An O atom (neighbours Ga at 1.81 Å (which has 3 O), In at 2.15 Å (5 O), In at 2.18 Å (5 O); 2.79 Å from the defect) at an O vacancy (charge +1; the missing O was bonded to 2 Ga and 2 Zn; nearest metals Ga at 1.7 Å, Ga at 1.9 Å, Zn at 2.5 Å, Zn at 3.3 Å and Zn at 3.7 Å) in low-density amorphous InGaZnO4 (5.24 g/cm³) was studied in r²SCAN (remark: a learned potential made the glass; this form is never the stable one in HSE06), where its s-channel spin population in the atom's projector augmented-wave sphere equals 0.005 electrons and its p component of the local spin magnetization in the PAW sphere equals 0.055 electrons.